First-principles data

When Sr2Bi2O7 in Imma (-2.4% uniaxial strain along [001], other dimensions held) is calculated with optB88-vdW, the elastic strain energy is 5.214 meV atom⁻¹ and the stress along the uniaxial loading direction (positive for tension) is -4.478 GPa.

When trigonal In₆P₃AsSb₂ in P3m1 (-0.5% uniaxial deformation along [11̄00]) is calculated with r2SCAN+D3(BJ)-ATM+SOC, the elastic strain energy is 0.165 meV atom⁻¹ and the stress along the uniaxial loading direction (positive for tension) is -0.368 GPa.